Simulation summary

formula; symmetry; case; functional; remark; substitutional energy [eV]
In6GaAs7; Cm, monoclinic; point defect Se_{As} (site 3 of 7), 1 out of 21; DFT-PBEsol; doubtful; -0.3